We ran RS-DDH on LaO3Y [P-6m2] and found that its computed smallest direct gap is 4.434 eV.
We ran DD-r2SCANH on CsHg2Te4Tl [I222] and found that its computed smallest direct gap is 1.954 eV.
When Al2F8Hf [C2/m] (+2% biaxial strain parallel to (010), zero out-of-plane strain) is calculated with evGW@r2SCAN, the computed smallest direct gap is 7.707 eV.
When AcFeH6Li [P3m1] is calculated with hybrid DFT (HSE06), the computed smallest direct gap is 2.822 eV.
We ran rev-vdW-DF2 on Ruddlesden–Popper K2O7SrTa2 (under uniaxial strain of -3% in the [110] direction, other dimensions fixed) and found that its computed smallest direct gap is 2.722 eV.
When Ca4Bi4O8IBr3 [Cm] is calculated with SCAN0, the computed smallest direct gap is 5.360 eV.
When AuCClSe [Cmcm] (biaxial ε∥ = -1%, (010) plane) is calculated with rVV10, the computed smallest direct gap is 1.639 eV.
When AlGa3La4O12 [P-1] is calculated with B1WC, the computed smallest direct gap is 5.741 eV.